{"compound": "SnF₄ adsorbed on the clean Cu(111) surface", "system": "coverage 1.14 per nm², intact", "method": "rev-vdW-DF2", "remark": "the same calculation in r2SCAN+rVV10 missed its lab check; partly dissociated, with a bond stretched by over 18%", "adsorption energy (negative if bound) [eV]": -2.31}
{"compound": "Hf(NMe2)4 adsorbed on bare GaN(10-10)", "system": "coverage 0.55 per nm², intact", "method": "r2SCAN+rVV10", "remark": "not checked against measurements", "adsorption energy (negative if bound) [eV]": -4.76}